First-principles data

With DFT (PBEsol), we obtain for lanthanum(III) tungstate (C2/c) an enthalpy of formation of -2.70 eV atom⁻¹. Experiment gives it a formation enthalpy of -4540 kJ/mol.
Calculations on Li on the vanadium site (Li_V) (7-fold site) in S4V5 (I4/m) (1 of 15 replaced) with r2SCAN+SOC (remark: doubtful: it includes the strain energy of another functional's geometry) yield a ΔE_sub of -0.12 eV.
With HISS, we obtain for a (10-10) thin film of AgCl6Rb2Rh (~12 Å thick, indexed on the ordered crystal's axes, outermost Rb replaced by Cs) a CBM depth below vacuum of 2.61 eV.
Calculations on KPZn (11-20) (P63/mmc) (slab thickness = 10.1 Å) with r2SCAN+rVV10 yield an ionization potential (IP) of 4.09 eV.
With r2SCAN+D3(BJ), we obtain for As substituting for C in Y2CBr2 (R-3m) (1 in 7) (remark: doubtful) a total spin magnetic moment of the cell of 0.316 μB and a highest spin magnetic moment among all atomic sites of 0.011 μB.
With SevenNet-l3i5 (machine-learned potential), we obtain for La2O3-type diuranium trinitride (0001) (slab thickness = 11.3 Å) an E_surf of 1.14 J/m2.
Calculations on Ti5Se4 (I4/m) with rev-vdW-DF2 yield a density of states within about 0.4 eV of the Fermi energy of 0.798 states/eV per atom.
Calculations on Zn on the In site (Zn_In) in C2InSbV4 (P-6m2) (1 of 4 replaced) with PET-OMAD-S (machine-learned potential) yield a ΔE_sub of 0.15 eV.
Calculations on ScCoC2 (P4/nmm) with HISS yield a density of states within about 0.2 eV of the Fermi energy of 0.082 states/eV per atom.
Calculations on AsGa4NP2 (010) (Cm) (slab thickness = 7.4 Å) with HSE06 hybrid DFT yield a CBM depth below vacuum of 3.60 eV.
With r2SCAN+SOC, we obtain for hexagonal tripotassium bismuthide (0001) (P63/mmc) (slab thickness = 5.4 Å) a calculated bandgap energy of 0.27 eV.
With MACE-MPA-0 (machine-learned potential), we obtain for BaHfO6Sc2 (Pmc21) an arithmetic mean of the Voigt and Reuss shear moduli of 60.85 GPa, a polycrystalline Young's modulus (Hill) of 160.3 GPa and an isotropic Poisson ratio (VRH) of 0.318.
With CAM-B3LYP, we obtain for Bi on the Te site (Bi_Te) in AgHg2InTe4 (I-42m) (1 of 16 replaced) (remark: doubtful) a calculated widest band gap in the vicinity of the Fermi level of 2.236 eV, a calculated highest occupied to lowest unoccupied eigenvalue gap of 2.236 eV, a total spin magnetic moment of the cell of 1 μB and a highest spin magnetic moment among all atomic sites of 0.304 μB.
With rev-vdW-DF2, we obtain for a sheet of Bi4Sb2SeTe8 (Cm) (2 layers) a calculated minimum direct energy gap of 0.497 eV.
Calculations on delta′-dititanium nitride (101) (slab thickness = 7.4 Å) with r2SCAN+rVV10 (remark: doubtful: it includes the strain energy of another functional's geometry) yield an E_surf of 2.85 J/m2.
Calculations on a neutral O vacancy (site 5 of 6) in Hf3ZrO8 (Amm2) (24-atom cell) with evGW0@r2SCAN (remark: doubtful) yield a calculated widest band gap in the vicinity of the Fermi level of 2.928 eV.
With r2SCAN+rVV10, we obtain for orthorhombic Pt3Si (100) (slab thickness = 11.0 Å) (remark: doubtful: it includes the strain energy of another functional's geometry) an E_surf of 2.13 J/m2.
Calculations on the (11-20) surface of SrAu2AgZn2 (P-3m1) (4.5 Å film) with SevenNet-l3i5 (machine-learned potential) yield an E_surf of 0.59 J/m2.
With HSE06 hybrid DFT, we obtain for the (11-20) surface of TlGeSbBr6 (P312) (14.3 Å film) a CBM depth below vacuum of 3.51 eV.
With SevenNet-0 (machine-learned potential), we obtain for Sr2O5I (C2) an incompressibility of 59 GPa.
With DFT (PBEsol), we obtain for In3Rh2 (0001) (P-3m1) (slab thickness = 16.4 Å) a workfunction of 4.33 eV.
With HSE06 hybrid DFT, we obtain for La on the Y site (La_Y) in AuIn3Ni2Y3 (P31m) (1 of 9 replaced) a ΔE_sub of 0.14 eV.
Calculations on NiCu3 (R-3m) with DFT (PBEsol) yield an incompressibility of 184 GPa.
With DFT (PBEsol), we obtain for Al2As2GaP (010) (Imm2) (slab thickness = 5.9 Å) an ionization potential (IP) of 5.34 eV.